Computed values

Compound; Case; Theory; Remark; ΔE_seg(Dy) relative to the middle of the film, < 0 if favorable [eV per Dy]
substrate-free HfO2 film with a thickness of 6 cation layers, cut parallel to the (100) plane of the polar Pca21 crystal; polar axis c, 1×2 cell, bare, doped with 2 Dy for Hf and 1 O vacancy per 51 Å² cell, dopants in the second cation layer; r²SCAN+rVV10; "this method missed its lab check; the doped film is only metastable with the dopants in the middle; includes a rearrangement of a face with the dopants in the middle"; -0.235
free-standing TiO2(110) thin film (rutile, P42/mnm, 6 cation layers); 2×1 cell, bare, doped with 2 Dy for Ti and 1 O vacancy per 38 Å² cell, dopants in the second cation layer; r²SCAN on r²SCAN+rVV10 geometries; the same calculation in r2SCAN+rVV10 missed its lab check; -0.237